Computed values

Compound, Symmetry, Theory, σ_abs/V for a small spherical nanoparticle in water at λ = 400–700 nm [μm²/μm³], σ_abs/V for a small spherical nanoparticle in water at λ = 700–1350 nm [μm²/μm³]
LaCoSn2Bi, P4/mmm, r2SCAN+rVV10, 12, 3.9
Sr2Au, Cmc21, r2SCAN meta-GGA, 58, 5.9
AgAs2La, "Fmm2, orthorhombic", r2SCAN meta-GGA, 9.7, 4.7
Br9Cs3Hg2Sn, "P-3m1, trigonal", r2SCAN+rVV10, 8.5, 15
Ca2GaP2Rh5, "P4/mbm, tetragonal", r2SCAN meta-GGA, 18, 5.3
Mg4Ir3Zn, I4/mmm, r2SCAN meta-GGA, 20, 3.9
HfPdAl, P-62m, r2SCAN meta-GGA, 13, 3.8
H6PdSr2, "I4/mmm, tetragonal", r2SCAN meta-GGA, 42, 4.6